Computed values

1. Ca5Sn2 [Cccm], (110) surface: r2SCAN WF 2.44 eV
2. RbPdCd3 [R-3m], (11-26) surface: r2SCAN+rVV10 WF 3.03 eV